Calculated properties

1. amorphous Si3N4 with 4.3 NH2 and 4.3 NH per 100 Å² of surface, reaction [C4H8O]* + Mo(CO)6 → [C4H8O]Mo(CO)5* + CO at a full inhibitor layer of butanal (bound by butanal → C4H8O*; 0.9 per nm²), slab cell with a surface area of 1.16 nm²: ωB97M-V//r2SCAN+rVV10 (remark: not checked against measurements; its edge-sharing tetrahedra may be unusually reactive; one patch of a glass that a learned potential made; the separated products may be too high; the slab has a lower form) energy of the separated products relative to the separated reactants 1.43 eV
2. silicon (100) surface in the 2×1 reconstruction with one fluorine atom at each end of every dimer, etch step (*Si)SnF3 + *Si-F → *Si + *Si + SnF4(g) (SnF4 leaving, with a neighbour's F; once the site has reacted with 2 F2; Sn in place of the reacting Si atom), 1.18 nm² slab model: rev-vdW-DF2//r2SCAN+rVV10 (remark: r2SCAN+rVV10 missed its lab check on desorption; may include the relief of strain in an etched pit) energy of reaction to form the isolated products 2.76 eV
3. loss of one CH3CH(CH2)CH3 ligand from Ru(CH3CH(CH2)CH3)Cl3* to form RuCl3* and CH3CH(CH2)CH3* on aluminum-terminated RuAl(100): optB88-vdW//rev-vdW-DF2 (remark: this method puts whole depositions too far uphill; a bond is so stretched that an adsorbate may be little more than its pieces) ΔEr (each adsorbed species calculated separately) 0.23 eV
4. non-crystalline MgSiO3, reaction Mg-O + HF → Mg-F + H-O of one molecule with one Mg-O bond, at one 2.02 Å bond picked for a low product, with the attacked Mg bonded to 5 O, and the leaving O to 1 Si and 2 Mg at angles of 91° and 137° to the bond: r2SCAN+rVV10 (remark: this method missed its lab check on reaction energies; a learned potential made the glass; other bonds change too; the search is unsure in glasses with a metal; counted from a lower form of the glass) reaction energy ΔE referenced to the isolated molecule and the bare glass, negative if favorable -1.77 eV
5. CH3CCH* dissociation to CH3CC* + H* on Si-terminated PtSi(011) (cell axes ordered b < a < c): rev-vdW-DF2 (remark: not checked against measurements) ΔEr (each adsorbed species calculated separately) 0.51 eV
6. MoO2I2* → MoOI2* + O* on Mo(111): RPBE//rev-vdW-DF2 (remark: this method puts whole depositions too far uphill; a bond is so stretched that an adsorbate may be little more than its pieces) ΔEr (each adsorbed species calculated separately) 0.33 eV
7. Ge(100)-(2×1), with one H on each dimer atom, reaction GeH4 → GeH3* + H*, 1.28 nm² cell: HSE06-D3(BJ)//r2SCAN+rVV10 (remark: not checked against measurements) reaction energy to the adsorbed products, relative to the separated reactants -0.41 eV
8. (0001) LaF3 surface, ligand transfer F* + SiCl4 → Cl* + SiFCl3, which hands Cl to a top La atom (originally bonded to 9 F; already with 1 Cl in place of as many F), A = 1.33 nm² per surface cell: HSE06-D3(BJ)//r2SCAN+rVV10 (remark: not checked against measurements; other bonds change too) net reaction energy including product desorption, relative to the separated reactants -0.65 eV, reaction energy before product desorption, relative to the separated reactants -1.38 eV, product desorption energy 0.73 eV